{"compound": "the reaction Rh(acac)3(g) + 3/2 H2(g) → Rh(s) + 3 CH3CCH(g) + 3 CH2CO(g) + 3 H2O(g)", "system": "acac: acetylacetonate", "method": "RPBE//rev-vdW-DF2", "remark": "this method missed its lab check, putting depositions too far uphill", "ΔEel for the reaction [eV]": 7.10, "ΔrG at 200 °C, pi = 1 bar for every gas [eV]": 1.01, "ΔrG at 300 °C, pi = 1 bar for every gas [eV]": -0.17, "ΔrG at 400 °C, pi = 1 bar for every gas [eV]": -1.32}
{"compound": "reaction Mo(N(CH3)2)4(g) + 2 N2H4(g) → Mo(s) + 8 HCN(g) + 12 H2(g)", "method": "r²SCAN+rVV10//rev-vdW-DF2", "remark": "this method missed its lab check, putting depositions too far uphill", "ΔEel for the reaction [eV]": 14.35, "ΔrG at 200 °C, pi = 1 bar for every gas [eV]": 0.18, "ΔrG at 300 °C, pi = 1 bar for every gas [eV]": -2.13, "ΔrG at 400 °C, pi = 1 bar for every gas [eV]": -4.48}
{"compound": "the reaction Ru(PhEt)(chd)(g) + 16 O3(g) → Ru(s) + C6H6(g) + 8 CO2(g) + 6 H2(g) + 16 O2(g)", "system": "PhEt: ethylbenzene, chd: 1,3-cyclohexadiene", "method": "r²SCAN+rVV10//rev-vdW-DF2", "remark": "this method missed its lab check, putting depositions too far uphill", "ΔEel for the reaction [eV]": -59.43, "ΔrG at 200 °C, pi = 1 bar for every gas [eV]": -69.39, "ΔrG at 300 °C, pi = 1 bar for every gas [eV]": -71.30, "ΔrG at 400 °C, pi = 1 bar for every gas [eV]": -73.18}
{"compound": "reaction IrH(CO)4(g) + 4 O3(g) → Ir(s) + 4 CO2(g) + 1/2 H2(g) + 4 O2(g)", "method": "rev-vdW-DF2", "remark": "this method missed its lab check, putting depositions too far uphill", "ΔEel for the reaction [eV]": -15.43, "ΔrG at 200 °C, pi = 1 bar for every gas [eV]": -17.26, "ΔrG at 300 °C, pi = 1 bar for every gas [eV]": -17.66, "ΔrG at 400 °C, pi = 1 bar for every gas [eV]": -18.05}